DFT results

formula, method, remark, result
C2/c Nb2O5(100) on Pnma InSbS3(001), r²SCAN+rVV10, -, ideal work of separation (W_sep) 0.437 J m-2; shortest interfacial contact distance 2.26 Å; interfacial dipole energy 0.222 eV
hexagonal MnAs(101̄0)/tetragonal La₂O₂Te(101), r²SCAN+rVV10, this method failed a lab check: work of separation, ideal work of separation (W_sep) 0.508 J m-2
cubic CaTe(100)/cubic Ge(100), r²SCAN+rVV10, -, ideal work of separation (W_sep) 0.682 J m-2; shortest interfacial contact distance 2.85 Å; interfacial dipole energy -1.08 eV
cubic TaC(100)/tetragonal MgH₂(100), r²SCAN+rVV10, this method failed a lab check: work of separation, ideal work of separation (W_sep) 1.56 J m-2
hexagonal Cd(0001)/tetragonal CuGaTe₂(103), r²SCAN+rVV10, this method failed a lab check: work of separation, ideal work of separation (W_sep) 0.728 J m-2
P63/mmc Mg(0001) on P-6m2 NbN(10-11), r²SCAN+rVV10, -, ideal work of separation (W_sep) 2.32 J m-2; shortest interfacial contact distance 2.42 Å; work function of the film minus that of the substrate 0.197 eV
cubic YP(100)/monoclinic La₂SiO₅(101̄), r²SCAN+rVV10, this method failed a lab check: work of separation, ideal work of separation (W_sep) 1.08 J m-2
cubic Cr(110)/rhombohedral CsGeI₃(112̄0), r²SCAN+rVV10, this method failed a lab check: work of separation, ideal work of separation (W_sep) 1.45 J m-2
cubic RhSi(111)/orthorhombic Ca₂SnO₄(010), r²SCAN+rVV10, this method failed a lab check: work of separation, ideal work of separation (W_sep) 2.52 J m-2
cubic ScNi₂(100)/tetragonal ZrGeO₄(001), r²SCAN+rVV10, this method failed a lab check: work of separation, ideal work of separation (W_sep) 3.06 J m-2
"monoclinic CoGe(001)/cubic Cu(110), fit 3", r²SCAN+rVV10, -, ideal work of separation (W_sep) 3.56 J m-2; shortest interfacial contact distance 2.29 Å; work function of the film minus that of the substrate -0.423 eV
cubic CaSe(100)/rhombohedral Sb₂Te₂Se(0001), r²SCAN+rVV10, -, ideal work of separation (W_sep) 0.307 J m-2; shortest interfacial contact distance 3.48 Å; interfacial dipole energy -0.293 eV
Fm-3m SrO(100) on Fm-3m MgS(100), r²SCAN+rVV10, -, ideal work of separation (W_sep) 1.11 J m-2; shortest interfacial contact distance 2.40 Å; interfacial dipole energy -3.13 eV
F-43m CdSe(100) on P4/nmm PrOI(001), r²SCAN+rVV10, -, ideal work of separation (W_sep) 0.201 J m-2; shortest interfacial contact distance 3.40 Å; interfacial dipole energy 0.363 eV
hexagonal Pr(0001)/cubic TaN(100), r²SCAN+rVV10, -, ideal work of separation (W_sep) 2.55 J m-2; shortest interfacial contact distance 2.51 Å; work function of the film minus that of the substrate 0.333 eV
monoclinic Al₂O₃(100)/orthorhombic LaYO₃(100), r²SCAN+rVV10, -, ideal work of separation (W_sep) 1.28 J m-2; shortest interfacial contact distance 1.85 Å; interfacial dipole energy 0.936 eV
cubic Mg₂Ge(111)/cubic GaAs(110), r²SCAN+rVV10, -, ideal work of separation (W_sep) 0.678 J m-2; shortest interfacial contact distance 2.53 Å; interfacial dipole energy -1.29 eV
cubic BAs(110)/tetragonal PbTiO₃(100), r²SCAN+rVV10, -, ideal work of separation (W_sep) 0.809 J m-2; shortest interfacial contact distance 1.40 Å; interfacial dipole energy 0.990 eV
"tetragonal ZrH₂(101)/hexagonal Ru(0001), fit 3", r²SCAN+rVV10, -, ideal work of separation (W_sep) 3.60 J m-2; shortest interfacial contact distance 1.79 Å; work function of the film minus that of the substrate -1.33 eV
"cubic InP(110)/monoclinic Ga₂O₃(100), fit 2", r²SCAN+rVV10, -, ideal work of separation (W_sep) 0.431 J m-2; shortest interfacial contact distance 2.32 Å; interfacial dipole energy -0.296 eV
cubic ScPd₃(110)/cubic ZnAl₂O₄(110), r²SCAN+rVV10, this method failed a lab check: work of separation, ideal work of separation (W_sep) 2.26 J m-2
orthorhombic IrSi(011)/orthorhombic Ca₂Ga₂O₅(010), r²SCAN+rVV10, this method failed a lab check: work of separation, ideal work of separation (W_sep) 2.00 J m-2
cubic SrMg(100)/hexagonal YCuO₂(112̄0), r²SCAN+rVV10, this method failed a lab check: work of separation, ideal work of separation (W_sep) 1.42 J m-2
P63/mmc Sm(0001) on Pnma HfSi(110), r²SCAN+rVV10, -, ideal work of separation (W_sep) 2.52 J m-2; shortest interfacial contact distance 2.80 Å; work function of the film minus that of the substrate -0.406 eV
cubic Pt(111)/monoclinic Y₂SiO₅(111̄), r²SCAN+rVV10, this method failed a lab check: work of separation, ideal work of separation (W_sep) 1.24 J m-2
orthorhombic FeP₂(101)/cubic SrTiO₃(100), r²SCAN+rVV10, -, ideal work of separation (W_sep) 1.76 J m-2; shortest interfacial contact distance 1.68 Å; interfacial dipole energy 0.571 eV
cubic Ta(110)/rhombohedral LiTaO₃(112̄0), r²SCAN+rVV10, this method failed a lab check: work of separation, ideal work of separation (W_sep) 2.72 J m-2
Im-3m Li(100) on Pm-3m TaIr3(100), r²SCAN+rVV10, -, ideal work of separation (W_sep) 3.43 J m-2; shortest interfacial contact distance 2.51 Å; work function of the film minus that of the substrate -1.95 eV
Fm-3m ScS(100) on Fm-3m Ir(100), r²SCAN+rVV10, -, ideal work of separation (W_sep) 3.40 J m-2; shortest interfacial contact distance 2.34 Å; work function of the film minus that of the substrate -3.00 eV
"tetragonal In(110)/cubic LaRh₂(111), fit 4", r²SCAN+rVV10, -, ideal work of separation (W_sep) 2.72 J m-2; shortest interfacial contact distance 2.64 Å; work function of the film minus that of the substrate 0.978 eV
"cubic Al(100)/tetragonal Ba₂SnO₄(001), fit 2", r²SCAN+rVV10, this method failed a lab check: work of separation, ideal work of separation (W_sep) 0.791 J m-2
"W(110) [Im3̄m]/tetragonal Mo₂N(001), fit 3", r²SCAN+rVV10, -, ideal work of separation (W_sep) 4.32 J m-2; shortest interfacial contact distance 2.11 Å; work function of the film minus that of the substrate 1.25 eV